First-principles data

Formula, Space group, Functional, Result
PuSbO4(OH)2, P-1, DFT-r2SCAN, DOS effective mass md* of the conduction band 4.5 m0; conduction band effective density of states Nc at room temperature 2.4e+20 cm⁻³; energy difference from the first conduction band to the next with the same spin 0.29 eV; spin splitting between the conduction band edges 0.85 eV; effective hole mass 2.9 m0; mh* (DOS) 3.6 m0
Rh(SH)S, R3m, r2SCAN+rVV10, DOS effective mass md* of the conduction band 1.7 m0; conduction band effective density of states Nc at room temperature 5.5e+19 cm⁻³; gap to the next-higher conduction band 1.32 eV; effective hole mass 1.4 m0; mh* (DOS) 5.7 m0; effective density of states at the valence band edge at room temperature 3.4e+20 cm⁻³
Na2BiInCl6, R3, r2SCAN+rVV10, DOS effective mass md* of the conduction band 11 m0; conduction band effective density of states Nc at room temperature 9.1e+20 cm⁻³; gap to the next-higher conduction band 0.02 eV; effective hole mass 5.2 m0; mh* (DOS) 8.9 m0; effective density of states at the valence band edge at room temperature 6.7e+20 cm⁻³
Rb2Nb2P2S11, P21/m, r2SCAN+rVV10, DOS effective mass md* of the conduction band 3.8 m0; conduction band effective density of states Nc at room temperature 1.9e+20 cm⁻³; gap to the next-higher conduction band 0.00 eV; effective hole mass 5.1 m0; mh* (DOS) 6.5 m0; effective density of states at the valence band edge at room temperature 4.1e+20 cm⁻³
NdSmO2(O2), Cm, DFT-r2SCAN, DOS effective mass md* of the conduction band 1.8 m0; conduction band effective density of states Nc at room temperature 6.2e+19 cm⁻³; gap to the next-higher conduction band 0.55 eV; effective hole mass 1.5 m0; mh* (DOS) 3.2 m0; effective density of states at the valence band edge at room temperature 1.4e+20 cm⁻³
CaMgSc4S8, R3m, DFT-r2SCAN, DOS effective mass md* of the conduction band 1.5 m0; conduction band effective density of states Nc at room temperature 4.5e+19 cm⁻³; gap to the next-higher conduction band 0.00 eV; effective hole mass 4.1 m0; mh* (DOS) 9.5 m0; effective density of states at the valence band edge at room temperature 7.4e+20 cm⁻³
C8H16N4O2, P21/c, r2SCAN+rVV10, DOS effective mass md* of the conduction band 1.2 m0; conduction band effective density of states Nc at room temperature 3.2e+19 cm⁻³; gap to the next-higher conduction band 0.54 eV; effective hole mass 6.9 m0; mh* (DOS) 5.8 m0; effective density of states at the valence band edge at room temperature 3.5e+20 cm⁻³
Cs2Ti6O13, C2/m, DFT-r2SCAN, DOS effective mass md* of the conduction band 4.3 m0; conduction band effective density of states Nc at room temperature 2.2e+20 cm⁻³; gap to the next-higher conduction band 0.02 eV; effective hole mass 3.6 m0; mh* (DOS) 4.4 m0; effective density of states at the valence band edge at room temperature 2.3e+20 cm⁻³
Cs4Ga2S5, P-1, r2SCAN+rVV10, DOS effective mass md* of the conduction band 1.8 m0; conduction band effective density of states Nc at room temperature 6.1e+19 cm⁻³; gap to the next-higher conduction band 0.04 eV; effective hole mass 12 m0; mh* (DOS) 8.5 m0; effective density of states at the valence band edge at room temperature 6.2e+20 cm⁻³
Rb2NaLiS2, Ibam, r2SCAN+rVV10, DOS effective mass md* of the conduction band 0.32 m0; conduction band effective density of states Nc at room temperature 4.6e+18 cm⁻³; gap to the next-higher conduction band 0.61 eV; effective hole mass 2.1 m0; mh* (DOS) 3.2 m0; effective density of states at the valence band edge at room temperature 1.4e+20 cm⁻³
orthorhombic VO(SO4)·5H2O, -, r2SCAN+U+rVV10, DOS effective mass md* of the conduction band 19 m0; conduction band effective density of states Nc at room temperature 2.1e+21 cm⁻³; energy difference from the first conduction band to the next with the same spin 0.00 eV; spin splitting between the conduction band edges 0.76 eV; mh* (DOS) 18 m0; effective density of states at the valence band edge at room temperature 2e+21 cm⁻³
TlIn2PuI6, R3, r2SCAN+rVV10, DOS effective mass md* of the conduction band 12 m0; conduction band effective density of states Nc at room temperature 9.9e+20 cm⁻³; energy difference from the first conduction band to the next with the same spin 0.00 eV; spin splitting between the conduction band edges 1.70 eV; effective hole mass 1.5 m0; mh* (DOS) 1.1 m0
Rb2CdUSe4, P2/m, r2SCAN+rVV10, DOS effective mass md* of the conduction band 5.0 m0; conduction band effective density of states Nc at room temperature 2.8e+20 cm⁻³; energy difference from the first conduction band to the next with the same spin 0.14 eV; effective hole mass 1.8 m0; mh* (DOS) 4.7 m0; effective density of states at the valence band edge at room temperature 2.6e+20 cm⁻³
Rb3TiSe3, C2/m, r2SCAN+rVV10, DOS effective mass md* of the conduction band 1.4 m0; conduction band effective density of states Nc at room temperature 4e+19 cm⁻³; energy difference from the first conduction band to the next with the same spin 0.03 eV; effective hole mass 29 m0; mh* (DOS) 15 m0; effective density of states at the valence band edge at room temperature 1.5e+21 cm⁻³
Sn2BrCl3, C2/m, r2SCAN+rVV10, DOS effective mass md* of the conduction band 0.54 m0; conduction band effective density of states Nc at room temperature 9.9e+18 cm⁻³; gap to the next-higher conduction band 0.78 eV; effective hole mass 3.5 m0; mh* (DOS) 6.3 m0; effective density of states at the valence band edge at room temperature 4e+20 cm⁻³
NiGeF6, P-31c, r2SCAN+U, DOS effective mass md* of the conduction band 13 m0; conduction band effective density of states Nc at room temperature 1.1e+21 cm⁻³; energy difference from the first conduction band to the next with the same spin 0.11 eV; mh* (DOS) 46 m0; effective density of states at the valence band edge at room temperature 7.8e+21 cm⁻³; VB1–VB2 splitting in the spin channel of the VBM 0.00 eV
titanium niobium oxide, Cm, DFT-r2SCAN, DOS effective mass md* of the conduction band 1.1 m0; conduction band effective density of states Nc at room temperature 2.8e+19 cm⁻³; gap to the next-higher conduction band 0.22 eV; effective hole mass 14 m0; mh* (DOS) 10 m0; effective density of states at the valence band edge at room temperature 8.2e+20 cm⁻³
Na3ScRh2O6, C2/m, DFT-r2SCAN, DOS effective mass md* of the conduction band 3.0 m0; conduction band effective density of states Nc at room temperature 1.3e+20 cm⁻³; gap to the next-higher conduction band 0.29 eV; effective hole mass 8.3 m0; mh* (DOS) 12 m0; effective density of states at the valence band edge at room temperature 9.9e+20 cm⁻³
YGeF7, P21/c, DFT-r2SCAN, DOS effective mass md* of the conduction band 0.84 m0; conduction band effective density of states Nc at room temperature 1.9e+19 cm⁻³; gap to the next-higher conduction band 0.54 eV; effective hole mass 25 m0; mh* (DOS) 18 m0; effective density of states at the valence band edge at room temperature 1.9e+21 cm⁻³
B2 rubidium iodide, -, r2SCAN+rVV10, DOS effective mass md* of the conduction band 0.29 m0; conduction band effective density of states Nc at room temperature 4e+18 cm⁻³; gap to the next-higher conduction band 0.73 eV; effective hole mass 0.94 m0; mh* (DOS) 3.1 m0; effective density of states at the valence band edge at room temperature 1.3e+20 cm⁻³
CsNaHfO3, Cmcm, DFT-r2SCAN, DOS effective mass md* of the conduction band 0.48 m0; conduction band effective density of states Nc at room temperature 8.4e+18 cm⁻³; gap to the next-higher conduction band 0.68 eV; effective hole mass 2.1 m0; mh* (DOS) 3.7 m0; effective density of states at the valence band edge at room temperature 1.8e+20 cm⁻³
NiAu2(CN)8·8H2O, P-1, r2SCAN+rVV10, DOS effective mass md* of the conduction band 1.5 m0; conduction band effective density of states Nc at room temperature 4.5e+19 cm⁻³; energy difference from the first conduction band to the next with the same spin 0.21 eV; spin splitting between the conduction band edges 0.12 eV; mh* (DOS) 12 m0; effective density of states at the valence band edge at room temperature 1e+21 cm⁻³
C2Br2F4, P21/c, r2SCAN+rVV10, DOS effective mass md* of the conduction band 4.2 m0; conduction band effective density of states Nc at room temperature 2.2e+20 cm⁻³; gap to the next-higher conduction band 0.12 eV; effective hole mass 4.1 m0; mh* (DOS) 6.9 m0; effective density of states at the valence band edge at room temperature 4.6e+20 cm⁻³
cesium hexachloroantimonate, C2/c, r2SCAN+rVV10, DOS effective mass md* of the conduction band 2.0 m0; conduction band effective density of states Nc at room temperature 7.3e+19 cm⁻³; gap to the next-higher conduction band 0.00 eV; effective hole mass 6.8 m0; mh* (DOS) 7.2 m0; effective density of states at the valence band edge at room temperature 4.9e+20 cm⁻³
TlMnCr2O8, C2/m, r2SCAN+U, DOS effective mass md* of the conduction band 7.7 m0; conduction band effective density of states Nc at room temperature 5.4e+20 cm⁻³; energy difference from the first conduction band to the next with the same spin 0.62 eV; effective hole mass 11 m0; mh* (DOS) 8.0 m0; effective density of states at the valence band edge at room temperature 5.7e+20 cm⁻³
Li6NiO4, Pmmn, r2SCAN+U, DOS effective mass md* of the conduction band 7.0 m0; conduction band effective density of states Nc at room temperature 4.6e+20 cm⁻³; energy difference from the first conduction band to the next with the same spin 0.05 eV; effective hole mass 5.5 m0; mh* (DOS) 12 m0; effective density of states at the valence band edge at room temperature 1e+21 cm⁻³
manganese antimonate, P42/mnm, r2SCAN+U, DOS effective mass md* of the conduction band 0.30 m0; conduction band effective density of states Nc at room temperature 4.2e+18 cm⁻³; energy difference from the first conduction band to the next with the same spin 2.00 eV; effective hole mass 8.5 m0; mh* (DOS) 9.5 m0; effective density of states at the valence band edge at room temperature 7.3e+20 cm⁻³
C18H20N2NiO4, P-1, r2SCAN+rVV10, DOS effective mass md* of the conduction band 16 m0; conduction band effective density of states Nc at room temperature 1.5e+21 cm⁻³; gap to the next-higher conduction band 0.31 eV; effective hole mass 4.8 m0; mh* (DOS) 7.2 m0; effective density of states at the valence band edge at room temperature 4.8e+20 cm⁻³
LiAgRuCl6, P-31c, DFT-r2SCAN, DOS effective mass md* of the conduction band 8.2 m0; conduction band effective density of states Nc at room temperature 5.9e+20 cm⁻³; energy difference from the first conduction band to the next with the same spin 0.02 eV; effective hole mass 3.3 m0; mh* (DOS) 3.3 m0; effective density of states at the valence band edge at room temperature 1.5e+20 cm⁻³
Rb2TlCl3, Immm, r2SCAN+rVV10, DOS effective mass md* of the conduction band 2.0 m0; conduction band effective density of states Nc at room temperature 6.9e+19 cm⁻³; gap to the next-higher conduction band 0.07 eV; effective hole mass 1.2 m0; mh* (DOS) 7.6 m0; effective density of states at the valence band edge at room temperature 5.2e+20 cm⁻³
RbEuPSe4, P21/m, r2SCAN+rVV10, DOS effective mass md* of the conduction band 1.2 m0; conduction band effective density of states Nc at room temperature 3.1e+19 cm⁻³; energy difference from the first conduction band to the next with the same spin 0.30 eV; mh* (DOS) 40 m0; effective density of states at the valence band edge at room temperature 6.5e+21 cm⁻³; VB1–VB2 splitting in the spin channel of the VBM 0.00 eV
HgTiMoO6, P3, DFT-r2SCAN, DOS effective mass md* of the conduction band 1.8 m0; conduction band effective density of states Nc at room temperature 6e+19 cm⁻³; gap to the next-higher conduction band 0.86 eV; effective hole mass 1.2 m0; mh* (DOS) 3.5 m0; effective density of states at the valence band edge at room temperature 1.6e+20 cm⁻³